{"formula": "bare W(110)", "case": "surface W atom (bonded to H and 10 W; level with the adsorbate-free surface's top heavy atom) beside intact adsorbed SiMe3(NHSiMe3), coverage 0.88 per nm²", "xc": "r²SCAN ΔSCF on r²SCAN+rVV10 geometries", "remark": "its lab check passed, but had no case like this; at best metastable, as a reacted form is lower", "EB(W 4f7/2) (EF = 0, calibrated to one experimental line) [eV]": 31.15, "EB(W 4f7/2) − EB(substrate W 4f7/2) [eV]": -0.24, "W 4f7/2 XPS shift due to initial-state effects, measured from the substrate's own peak [eV]": -0.07, "W 4f7/2 final-state shift vs. the substrate line [eV]": -0.17}